Formula & Space group & System & Theory & Remark & Surface energy per unit area [J/m^2] \\
\hline
In3AlSb4 & C2/m & (100) surface, 14.0 Å film & DFT-LDA & doubtful: it includes the strain energy of another functional's geometry & 0.52 \\
TiYGe & No. 139 & (100) slab, d$_{slab}$ = 8.0 Å & DFT-LDA & doubtful: it includes the strain energy of another functional's geometry & 1.84 \\
Fe$_2$BaSi$_2$ & No. 139 & (100) slab, d$_{slab}$ = 8.1 Å & r2SCAN meta-GGA & doubtful: the cells may be in different spin or electronic states, so their differences needn't come from the stated change & 0.61 \\
AuCaP & No. 194 & (11$\bar{2}$0) slab, d$_{slab}$ = 4.2 Å & mBEEF & doubtful: it includes the strain energy of another functional's geometry & 0.90 \\
Rh4PdGa5 & P4/mmm & (101) surface, 11.6 Å film & r2SCAN meta-GGA & doubtful: it includes the strain energy of another functional's geometry & 1.94 \\
Ni3Cu & P4/mmm & (110) surface, 3.5 Å film & r2SCAN meta-GGA & - & 2.34 \\
CaAl2Si2-type BaMg2As2 & P-3m1 & (11-20) surface, 8.9 Å film & r2SCAN+rVV10 & - & 0.86 \\
AuCoBaP & No. 129 & (100) slab, d$_{slab}$ = 7.6 Å & DFT-LDA & doubtful: it includes the strain energy of another functional's geometry & 1.07 \\
SnPbSTe & No. 11 & (010) slab, d$_{slab}$ = 6.5 Å & r2SCAN meta-GGA & - & 0.35 \\
TiZr$_2$HfN$_4$ & No. 156 & (11$\bar{2}$0) slab, d$_{slab}$ = 4.6 Å & PET-MAD-S 1.6 (machine-learned potential) & - & 2.69 \\
L10 FeNi & P4/mmm & (110) surface, 10.5 Å film & vdW-DF & doubtful: it includes the strain energy of another functional's geometry & 2.25 \\
InScS$_2$ & No. 194 & (11$\bar{2}$0) slab, d$_{slab}$ = 5.5 Å & AM05 & doubtful: it includes the strain energy of another functional's geometry & 0.66 \\